{"compound": "alpha-quartz SiO2", "space_group": "P3_221, trigonal", "system": "O_{i}–O_{i}, charge -1, spin 1/2, about C1 symmetry, nucleus: O with 2 Si at 1.60 to 1.61 Å, 2.63 Å from the atom with the most spin", "method": "HSE", "local p-channel spin population (PAW-sphere projection) [electrons]": 0.005}
{"compound": "m-HfO2", "system": "Nb_{Hf} defect, charge -1, spin 1, about C1 symmetry, nucleus: O with 3 Hf at 2.11 to 2.21 Å and 1 Nb at 2.26 Å, 2.26 Å from the atom with the most spin", "method": "HSE", "local p-channel spin population (PAW-sphere projection) [electrons]": 0.005}
{"compound": "β-Si3N4", "space_group": "P63/m", "system": "vacancy of N, charge +2, spin 1/2, on the N site with 3 Si at a mean 1.73 Å, about Cs symmetry, nucleus: N with 3 Si at 1.68 to 1.76 Å, 1.68 Å from the atom with the most spin, mean of 2 alike", "method": "HSE", "remark": "this charge is never the stable one", "local p-channel spin population (PAW-sphere projection) [electrons]": 0.027}
{"compound": "α-Al2O3", "system": "C_{Al}–V_{Al}, charge +3, spin 5/2, about C1 symmetry, nucleus: O with 4 Al at 1.86 to 2.08 Å, 2.43 Å from the atom with the most spin", "method": "HSE", "local p-channel spin population (PAW-sphere projection) [electrons]": 0.149}